Computed values

We ran r2SCAN on Eu(OCN)2 (Fdd2) and found that its volumetric mass density is 3.92 g/cm3, its ΔE vs. competing phases is 116 meV/atom and its E_coh per atom is 5.88 eV atom⁻¹.
When RbVO2 (I-42d, tetragonal) is calculated with r2SCAN, the volumetric mass density is 4.15 g/cm3, the ΔE vs. competing phases is 109 meV/atom and the E_coh per atom is 4.99 eV atom⁻¹.
We ran r2SCAN on ScZrSiP (Pmmn, orthorhombic) and found that its volumetric mass density is 4.41 g/cm3, its E_coh per atom is 5.73 eV atom⁻¹ and its electronic DOS g(EF) is 0.405 per eV per atom.
We ran PBE on rock salt yttrium monosulphide (Fm-3m, cubic) and found that its volumetric mass density is 4.75 g/cm3, its ΔE vs. competing phases is -209 meV/atom, its E_coh per atom is 5.65 eV atom⁻¹ and its electronic DOS g(EF) is 0.47 per eV per atom. Experimentally, YS (Fm-3m) has a density of 4.95 g/cm³ (cubic, theoretical density).
When BaZnSbF (P4/nmm, tetragonal) is calculated with r2SCAN, the volumetric mass density is 5.89 g/cm3, the ΔE vs. competing phases is -22 meV/atom, the E_coh per atom is 3.74 eV atom⁻¹ and the electronic DOS g(EF) is 0.07 per eV per atom.
When cobalt(IV) oxide (Pa-3, cubic) is calculated with r2SCAN+U, the volumetric mass density is 6.31 g/cm3 and the ΔE vs. competing phases is 189 meV/atom.
When NdPd2O4 (I41/a, tetragonal) is calculated with PBE, the volumetric mass density is 7.76 g/cm3, the ΔE vs. competing phases is -34 meV/atom and the electronic DOS g(EF) is 0.69 per eV per atom.
When Mn2Ta2O9 (P1, triclinic) is calculated with r2SCAN+U, the volumetric mass density is 7.13 g/cm3 and the ΔE vs. competing phases is 33 meV/atom.
When B2 CaPd is calculated with r2SCAN, the volumetric mass density is 5.65 g/cm3, the ΔE vs. competing phases is 11 meV/atom, the E_coh per atom is 3.75 eV atom⁻¹ and the electronic DOS g(EF) is 0.33 per eV per atom.
When BaNd2ZnS5 (I4/mcm, tetragonal) is calculated with r2SCANh, the volumetric mass density is 5.10 g/cm3 and the ΔE vs. competing phases is 16 meV/atom.
We ran PBE on caesium hydroxide (Cmc21, orthorhombic) and found that its volumetric mass density is 4.18 g/cm3, its ΔE vs. competing phases is -138 meV/atom and its E_coh per atom is 3.31 eV atom⁻¹.
We ran PBEsol on Ti3Co2Ni2Be5 (C2/m) and found that its volumetric mass density is 5.51 g/cm3 and its electronic DOS g(EF) is 1.04 per eV per atom.
When CoO(OH)·H2O (P1, triclinic) is calculated with r2SCAN+rVV10, the volumetric mass density is 3.79 g/cm3, the ΔE vs. competing phases is 42 meV/atom and the E_coh per atom is 4.09 eV atom⁻¹. In the lab, Co(OH)3 (phase not stated) shows a density of 4.46 g/cm³.
When GdPtAu (Pnma) is calculated with r2SCAN, the volumetric mass density is 14.45 g/cm3, the ΔE vs. competing phases is 105 meV/atom, the E_coh per atom is 5.28 eV atom⁻¹ and the electronic DOS g(EF) is 0.38 per eV per atom.
When PuNi2Ge2 (I4/mmm) is calculated with r2SCAN, the volumetric mass density is 10.32 g/cm3, the ΔE vs. competing phases is 8 meV/atom, the E_coh per atom is 4.64 eV atom⁻¹ and the electronic DOS g(EF) is 1.00 per eV per atom.
When CsLaI3 (P63/mmc) is calculated with r2SCAN+rVV10, the volumetric mass density is 4.65 g/cm3, the ΔE vs. competing phases is 44 meV/atom, the E_coh per atom is 3.54 eV atom⁻¹ and the electronic DOS g(EF) is 0.37 per eV per atom.